crystal  symmetry  case  method  result
Au5Nb  Cmmm, no. 65  biaxially strained by +1% in the (001) plane  HSE  density of states within about 0.2 eV of the Fermi level 0.568 states/eV per atom; energy relative to the unstrained cell 0.772 meV/atom; mean in-plane stress, positive in tension 0.751 GPa
Al3In2N3P2  R3m, no. 160  fixed Ga2Al3N3P2 cell  SCAN  density of states within about 0.2 eV of the Fermi level 0.085 states/eV per atom
WV2Ge2Si4  C2/m  -  GGA-PBEsol  density of states within about 0.2 eV of the Fermi level 0.362 states/eV per atom
V3InN  Pm-3m  -  LDA  density of states within about 0.2 eV of the Fermi level 1.525 states/eV per atom
Ga3BP2Sb2  Cm, no. 8  [100]–[010] shear strain: +4.5%  GGA-PBEsol  density of states within about 0.2 eV of the Fermi level 0.075 states/eV per atom; energy relative to the unstrained cell 5.772 meV/atom; shear stress 1.936 GPa
ZnNiCo2Sc4  R-3m, no. 166  uniaxially strained by +4.5% along [1-100]  GGA-PBEsol  density of states within about 0.2 eV of the Fermi level 0.711 states/eV per atom; energy relative to the unstrained cell 11.11 meV/atom; uniaxial stress, positive in tension 4.951 GPa
W2Zr2N3  C2/m, no. 12  uniaxially strained by -1.6% along [100]  BLYP  density of states within about 0.2 eV of the Fermi level 0.263 states/eV per atom
Ni2Mo3W3  P4mm, no. 99  -  GGA-PBEsol  density of states within about 0.2 eV of the Fermi level 0.806 states/eV per atom; shear modulus (Hill average) 87.58 GPa; Young's modulus (Hill average) 237.8 GPa; elastic constant C11 326.4 GPa; elastic constant C12 261.1 GPa; elastic constant C13 251.1 GPa